First-principles data

Within DFT (PBEsol), rock salt GaN with Zn on 4.17% of the cation sites and Sn on 4.17% of the cation sites (stress-free, one quasi-random Ga44Zn2Sn2N48 cell) (remark: not checked against measurements) is found to have an a-axis lattice parameter of 4.243 Å.
Br trapped at a vacancy of Al in TiAlN2 [I41/amd] (Br next to 6 N and 3 Ti and 1 Al, one Ti atom moved from its own site to a site of Al, including the vacancy's formation, Br taken from HBr with release of H2, removed Al referred to the pure element) was studied in PBEsol on rescaled r2SCAN geometries (remark: not checked against measurements), where its heat of solution without zero-point correction equals 8.96 eV and its solution energy E_sol with r²SCAN ZPE equals 8.98 eV.
Within r2SCAN-D4/SMD//B3LYP-D4, the cleavage of the Si-N bond in Si(NHSiH3)2(NH2)-NHSiH3 (Si3N4 cluster model) by aqueous HF in the presence of H3PO4 (3 additional explicit water molecules, 1 M preassociated etchant, associative pathway) (remark: this method missed its lab check; the change with temperature is unreliable; ωB97M-V's Si-N barriers are far below those from measured etch rates) is found to have a log10(k_Eyring/s⁻¹) per bond at 80 °C with 1 mol/L pre-associated etchant of 7.6 and a log10(k_Eyring/s⁻¹) per bond at 160 °C with 1 mol/L pre-associated etchant of 7.3.
Within ωB97X-D3(BJ), Ga(CH3)3 + NH2 → Ga(CH2)(CH3)2 + NH3 (abstraction, gas phase) is found to have a ΔS_rxn at 298 K and 1 bar of 4.9 J/(mol K) and a ZPE contribution to the enthalpy of reaction of 6.9 kJ/mol.